CoPtNiSi3 (R3m, No. 160) was studied in r²SCAN, where its a-axis length equals 3.719 Å, its c-axis length equals 20.25 Å, its density equals 8.155 g/cc, its mean nearest-neighbor separation equals 2.304 Å and its smallest interatomic separation equals 2.201 Å.
Within optB86b-vdW, Pt (Fm-3m) is found to have a DOS near EF (about ±0.4 eV) of 1.540 states/eV per atom.